formula & space group & case & functional & remark & surface energy γ [J/m²] \\
\hline
GeSiCSn & Pmm2 & (010) surface, 5.6 Å film & HSE06 & doubtful: it includes the strain energy of another functional's geometry & 1.27 \\
monoclinic ordered In$_{0.4}$Al$_{0.6}$N (100) & C2, #5 & 3.6 Å film & r²SCAN+D3(BJ) & - & 2.40 \\
orthorhombic AgLa$_{2}$As (001) & Cmcm, #63 & 8.8 Å film & PET-MAD-S 1.6 (machine-learned potential) & - & 0.67 \\
CoAuAgSn2 & P3m1 & (11-20) surface, 8.7 Å film & HSE03 & doubtful: it includes the strain energy of another functional's geometry & 0.04 \\
CsCaInBr6 & P312 & (11-20) surface, 3.6 Å film & HSE06 & - & 0.10 \\
orthorhombic SnNiLaSi (001) & Cmcm, #63 & 6.5 Å film & r2SCAN & - & 1.11 \\
orthorhombic Ca$_{2}$GeP$_{2}$ (100) & Cmc2$_{1}$, #36 & 5.7 Å film & r²SCAN+D3(BJ) & - & 0.98 \\
tetragonal PdMoV$_{2}$ (110) & P4/mmm, #123 & 8.7 Å film & HSE06 & doubtful: it includes the strain energy of another functional's geometry & 2.16 \\
monoclinic NiCo (001) & C2/m, #12 & 15.1 Å film & r2SCAN & doubtful: it includes the strain energy of another functional's geometry & 2.42 \\
rhombohedral Sn$_{3}$ZnAu$_{3}$ (0001) & R$\bar{3}$, #148 & 11.5 Å film & HSE06 & doubtful: it includes the strain energy of another functional's geometry & 0.29 \\
monoclinic MnCrY$_{2}$O$_{6}$ (010) & P2$_{1}$/c, #14 & 8.5 Å film & r²SCAN+rVV10 & not the ground state; doubtful: it includes the strain energy of another functional's geometry & 1.59 \\
trigonal ZrHfAsP (11$\bar{2}$0) & P$\bar{3}$m1, #164 & 5.5 Å film & rev-vdW-DF2 & doubtful: it includes the strain energy of another functional's geometry & 1.91 \\